When zinc-blende AlP (uniaxial strain ∥ [111]: +3.6%) is calculated with DFT-PBEsol, the strain-induced change in total energy is 11.78 meV atom⁻¹ and the uniaxial stress (tension positive) is 5.186 GPa. We ran rigid-ion Morse (force field) on Mg4SiGeO8 (No. 156) and found that its polycrystalline shear wave velocity is 3.762 km s⁻¹ and its Θ_D (elastic) is 561.2 K. We ran DFT-PBEsol on NbWAlCu (No. 25) and found that its average DOS within approximately ±0.2 eV of the Fermi level is 0.709 states/eV per atom, its average v_F is 2.998 10⁵ m/s, its orientationally averaged unscreened plasma frequency is 4.127 eV and its orientationally averaged ρλ figure of merit is 11.47 10⁻¹⁶ Ω m². We ran DFT-PBEsol on CdCo3Ge2 (No. 191) and found that its average DOS within approximately ±0.2 eV of the Fermi level is 0.891 states/eV per atom, its shear modulus (VRH average) is 80.05 GPa, its Hill-averaged Young's modulus is 205.6 GPa, its elastic constant C11 is 262.5 GPa, its elastic constant C12 is 107.6 GPa and its elastic constant C13 is 107.6 GPa. When KSnS3 (No. 2) is calculated with rVV10 (remark: doubtful: it includes the strain energy of another functional's geometry), the heat of formation is -0.78 eV atom⁻¹. We ran DFT-r2SCAN on In3AsSb2 (No. 164) and found that its mean atomic volume is 26.5 Å³/atom. When In2Te2BrI (No. 8) is calculated with DFT-r2SCAN, the m_e* is 0.41 m_e. We ran DFT-PBEsol on CaAl2Te4 (P4/nbm) and found that its heat of formation is -0.76 eV atom⁻¹.